Simulation summary

a learned potential, quasi-harmonic to first order, on a structure that the potential relaxed and DFT didn't gives hexagonal Bi3NiNb2Zr3 [P63/mcm] a MLIP-predicted c-axis CTE at 300 K of 11.3 10⁻⁶/K.

a learned potential, quasi-harmonic to first order, on a structure that the potential relaxed and DFT didn't gives tetragonal MoHo2Si2 [P4/mbm] a MLIP-predicted c-axis CTE at 300 K of 9.7 10⁻⁶/K.

a learned potential, quasi-harmonic to first order, on a structure that the potential relaxed and DFT didn't gives tetragonal Pd7HoGe2 [I4/mmm] a MLIP-predicted c-axis CTE at 300 K of 11.4 10⁻⁶/K.

a learned potential, quasi-harmonic to first order, on a structure that the potential relaxed and DFT didn't gives tetragonal WTi2Ge2 [P4/mbm] a MLIP-predicted c-axis CTE at 300 K of 13.1 10⁻⁶/K.

a learned potential, quasi-harmonic to first order, on a structure that the potential relaxed and DFT didn't predicts that hexagonal Bi3IrZr5 [P63/mcm] has a MLIP-predicted c-axis CTE at 300 K of 10.6 10⁻⁶/K.

a learned potential, quasi-harmonic to first order, on a structure that the potential relaxed and DFT didn't predicts that BaSrPt [R3m] has a MLIP-predicted c-axis CTE at 300 K of 12.0 10⁻⁶/K.

a learned potential, quasi-harmonic to first order, on a structure that the potential relaxed and DFT didn't gives cubic Ru2LuSb [Fm-3m] a MLIP-predicted c-axis CTE at 300 K of 8.1 10⁻⁶/K.

PET-MAD, quasi-harmonic to first order, on a structure that the potential relaxed and DFT didn't gives cubic Pd3Rh3Pa2 [Im-3m] a MLIP-predicted c-axis CTE at 300 K of 7.1 10⁻⁶/K.

a learned potential, quasi-harmonic to first order, on a structure that the potential relaxed and DFT didn't gives cubic Ni2LuYb [Fm-3m] a MLIP-predicted c-axis CTE at 300 K of 12.7 10⁻⁶/K.

a learned potential, quasi-harmonic to first order, on a structure that the potential relaxed and DFT didn't predicts that tetragonal Co4GdB4 [P42/n] has a MLIP-predicted c-axis CTE at 300 K of 5.8 10⁻⁶/K.

a learned potential, quasi-harmonic to first order, on a structure that the potential relaxed and DFT didn't gives La3Tl4Ge [I4/mcm] a MLIP-predicted c-axis CTE at 300 K of 12.7 10⁻⁶/K.

a learned potential, quasi-harmonic to first order, on a structure that the potential relaxed and DFT didn't gives Nd3LuN3 [Pm-3m] a MLIP-predicted c-axis CTE at 300 K of 8.8 10⁻⁶/K.

a learned potential, quasi-harmonic to first order, on a structure that the potential relaxed and DFT didn't predicts that V13OsSb2 [Fm-3] has a MLIP-predicted c-axis CTE at 300 K of 8.0 10⁻⁶/K.

PET-OMat, quasi-harmonic to first order, on a structure that the potential relaxed and DFT didn't gives tetragonal AlThSm2C [P4/mmm] a MLIP-predicted c-axis CTE at 300 K of -4.6 10⁻⁶/K.

a learned potential, quasi-harmonic to first order, on a structure that the potential relaxed and DFT didn't gives VAlB4 [Immm] a MLIP-predicted c-axis CTE at 300 K of 12.5 10⁻⁶/K.

a learned potential, quasi-harmonic to first order, on a structure that the potential relaxed and DFT didn't gives hexagonal SnZr2B2 [P-6m2] a MLIP-predicted c-axis CTE at 300 K of 6.1 10⁻⁶/K.

a learned potential, quasi-harmonic to first order, on a structure that the potential relaxed and DFT didn't predicts that orthorhombic YSi [Cmcm] has a MLIP-predicted c-axis CTE at 300 K of 11.0 10⁻⁶/K.

a learned potential, quasi-harmonic to first order, on a structure that the potential relaxed and DFT didn't gives cubic Bi3La4 [I-43d] a MLIP-predicted c-axis CTE at 300 K of 11.1 10⁻⁶/K.

a learned potential, quasi-harmonic to first order, on a structure that the potential relaxed and DFT didn't gives cubic Tc4BaSb12 [Im-3] a MLIP-predicted c-axis CTE at 300 K of 9.7 10⁻⁶/K.

a learned potential, quasi-harmonic to first order, on a structure that the potential relaxed and DFT didn't gives rhombohedral Zn14Ni3Lu2 [R-3m] a MLIP-predicted c-axis CTE at 300 K of 17.0 10⁻⁶/K.

a learned potential, quasi-harmonic to first order, on a structure that the potential relaxed and DFT didn't predicts that LuCo4B4 [P42/n] has a MLIP-predicted c-axis CTE at 300 K of 6.9 10⁻⁶/K.

a learned potential, quasi-harmonic to first order, on a structure that the potential relaxed and DFT didn't gives Pd5Ga3 [Pbam] a MLIP-predicted c-axis CTE at 300 K of 16.5 10⁻⁶/K.

a learned potential, quasi-harmonic to first order, on a structure that the potential relaxed and DFT didn't predicts that Y2RuAl [Fm-3m] has a MLIP-predicted c-axis CTE at 300 K of 9.1 10⁻⁶/K.

a learned potential, quasi-harmonic to first order, on a structure that the potential relaxed and DFT didn't gives SnLu2C MAX phase a MLIP-predicted c-axis CTE at 300 K of 7.1 10⁻⁶/K.